First-principles data

Formula  Space group  Case  Theory  Result
alpha-Al2O3  R-3c  Zr on Al's site, charge -1, spin 1, about C3 symmetry, nucleus: Al with 6 O at 1.82 to 2.01 Å, 3.45 Å from the atom with the most spin, mean of 3 alike  HSE06 hybrid DFT  ²⁷Al CQ -8.11 MHz; nuclear quadrupole coupling asymmetry η 0.21; site spin magnetisation (Voronoi-cell integration) 0.004 electrons; integrated s spin density inside the atomic PAW sphere 0.002 electrons; site-projected net spin of p character (PAW sphere) 0.001 electrons; d-orbital spin population in the atom's PAW sphere 0.001 electrons
AlN (aluminum nitride)  -  Ge_N defect, charge 0, spin 1/2, about C1 symmetry, nucleus: Al with 3 N at 1.85 to 1.89 Å and 1 Ge at 2.27 Å, 2.27 Å from the atom with the most spin  PBEsol on HSE06 geometries  ²⁷Al CQ 4.94 MHz; site spin magnetisation (Voronoi-cell integration) 0.088 electrons